DFT results

Compound, Space group, Functional, Remark, Result
CaCsH4K, I4mm, r2SCAN, -, calculated band-gap energy 3.58 eV
NH4Sn(HPO4)F, Pnma, HSE06, -, calculated band-gap energy 3.68 eV
Co8LaP8Y3, P4/mmm, r2SCAN, "metallic, and in good metals electrons carry most of the heat", "bulk-to-shear modulus ratio 1.49; longitudinal sound velocity 6.43 km s⁻¹; sound velocity vT (shear mode) 3.83 km s⁻¹; average acoustic velocity 4.24 km s⁻¹; Debye temperature (ΘD) 520 K; κph,min 1.3 W m⁻¹ K⁻¹"
AlIrSi, Pmn21, r2SCAN, -, "ħω_p (intraband, unscreened) 4.03 eV; minimum unscreened ħω_p over polarizations 3.25 eV; energy of the lowest plasmon mode 20.96 eV; solar absorptance of an opaque sample 55 %; visible light transmission (VLT) through a 10 nm film 33 %; bandwidth of hyperbolic dispersion 0.00 eV"
C2GaSbV4, P-6m2, r2SCAN, -, average net Bader charge per V atom 1.25 e; average net Bader charge per Ga atom -0.66 e; average net Bader charge per C atom -1.83 e; average net Bader charge per Sb atom -0.66 e
Ba2Cs2O6Pu, C2/m, r2SCAN, -, shortest Pu–O bond length 2.09 angstrom; shortest Ba–O bond length 2.65 angstrom; shortest Cs–O bond length 3.01 angstrom
Ba8CoO32Si8Ti3, P4, r²SCAN+U shifted to the HSE06 gap, -, n⊥c (λ = 589 nm) 1.79; refractive index along the c axis at 589 nm 1.85
C5H6N4O5, P21/c, r²SCAN+rVV10, -, average net Bader charge per C atom 0.30 e; average net Bader charge per H atom 0.30 e; average net Bader charge per O atom -0.54 e; average net Bader charge per N atom -0.15 e